First-principles data

Q: What does HSE06 hybrid DFT give for Rh_{Ge} in diamond-cubic germanium (in the q = -1 charge state) (remark: rough, as its electronic state depends on the k-points)?
A: The Rh-Ge bond length (4 nearest Ge atoms) is 2.35 Å.